Co2Zn2SnSi [Amm2]; MACE-MPA-0 (machine-learned potential); min. optical phonon freq. at Γ (imag. as negative) 58.67 cm-1
MnIr2In4 [R-3m]; MACE-MPA-0 (machine-learned potential) (remark: not the ground state); min. optical phonon freq. at Γ (imag. as negative) 46.38 cm-1
PtPd3Ni2Si3 [Amm2]; PET-OMat-S (machine-learned potential); min. optical phonon freq. at Γ (imag. as negative) 87.16 cm-1
CsMg2Cd2As3 [P-4m2]; PBEsol; min. optical phonon freq. at Γ (imag. as negative) 40.02 cm-1
Co2PtMn [Pmmm]; r²SCAN (remark: not the ground state; doubtful: it relaxed to a cell whose proportions differ from the given one's by over 8%); min. optical phonon freq. at Γ (imag. as negative) -383.4 cm-1
Hf2GeAs3 [P-4m2]; PET-MAD-S 1.6 (machine-learned potential); min. optical phonon freq. at Γ (imag. as negative) 69.75 cm-1
C10H4F3NO2S [P2_1/c]; r²SCAN+D3(BJ); min. optical phonon freq. at Γ (imag. as negative) 16.45 cm-1
C22H4F8O2 [P-1], at 4 GPa; rVV10; min. optical phonon freq. at Γ (imag. as negative) 54.62 cm-1